First-principles data

Compound & Space group & Case & Functional & Result \\
\hline
monoclinic TiEuO₃Cl & C2/m, monoclinic & at a temperature of 600 K & r²SCAN & median vg (heat carriers, lowest-κ direction) 1.5 km s⁻¹; median lifetime of heat-carrying phonons along the direction of lowest thermal conductivity 4.6 ps \\
orthorhombic YLaO₃ & Ibca, orthorhombic & - & r²SCAN & average on-site force constant of La 215 N/m; average on-site force constant of Y 222 N/m; average on-site force constant of O 135 N/m \\
orthorhombic TaAgCs₂S₄ & Fddd, orthorhombic & - & r2SCAN+rVV10 & average Cs vibrational frequency ωav 54 cm⁻¹; average Ag vibrational frequency ωav 83 cm⁻¹; average Ta vibrational frequency ωav 150 cm⁻¹; average S vibrational frequency ωav 234 cm⁻¹ \\
orthorhombic ScOBr & Pmmn, orthorhombic & at a temperature of 600 K & r2SCAN+rVV10 & lattice thermal conductivity 2.7 W m⁻¹ K⁻¹; κ_lat without phonon-isotope scattering 2.7 W m⁻¹ K⁻¹; phonon thermal conductivity κph in grains of size 100 nm 2.5 W m⁻¹ K⁻¹; thermal diffusivity of the lattice 1.4 mm²/s; volumetric heat capacity at constant volume 1.96 MJ/(m³ K); heat-capacity-weighted anharmonic phonon linewidth as a percentage of frequency 6.5 \\